DFT results

RPBE//rev-vdW-DF2 gives the reaction H2* → 2 H* on Ru(0001) precovered with 1.3 cymene per nm² (1.59 nm² cell, cymene: p-cymene) (remark: any barrier to entering the layer is left out; the top lies below the separated reactants or products) an E_TS relative to the gas-phase reactant of -0.21 eV.
rev-vdW-DF2 gives RhCl(CO)2* → RhCl(CO)* + CO* on C2H5/Rh(111) (C2H5 precoverage = 5.0 nm⁻²) (supercell area of 1.01 nm²) (remark: this method missed its lab check on clean surfaces' barriers; the saddle has no imaginary mode on a rigid slab) an E_TS relative to the gas-phase reactant of -2.30 eV and a transition-state energy relative to that on the clean surface, both referenced to the gas phase of 0.99 eV.